{"compound": "tetragonal BaMgAl", "space_group": "I4/mmm", "system": "uniaxial [110] strain of +2%, laterally clamped", "method": "HSEsol", "calculated band gap [eV]": 0.00}